Computed values

monoclinic hafnium oxide (space group P2$_1$/c), O-site P, 3-coordinate O site, mean O–Hf bond length 2.08 Å, spin-only moments 0 μB (charge +7) and 1 μB (charge +6) by HSE06 hybrid DFT (remark: it has rearranged away from the named sites; one charge is never the lowest (negative U); an unsure charge correction) → generalised configuration coordinate offset ΔQ between the +7 and +6 charge states 3.86 amu^½ Å, maximum displacement of any atom between the q = +7 and q = +6 geometries 0.52 angstrom
beta-Si3N4 (space group P63/m), Rh on Si's site, net spin 0 μB at charge -3 and 1 μB at charge -4 by r2SCAN meta-GGA (remark: one charge is never the lowest (negative U); the spin is unsure; an unsure charge correction) → generalised configuration coordinate offset ΔQ between the -3 and -4 charge states 3.11 amu^½ Å, maximum displacement of any atom between the q = -3 and q = -4 geometries 0.25 angstrom